compound; space group; case; functional; remark; ω_max(Γ) [cm-1]
BaCuGe₃; I4mm; fixed BaAuGe₃ cell; r2SCAN meta-GGA; without LO-TO splitting; 186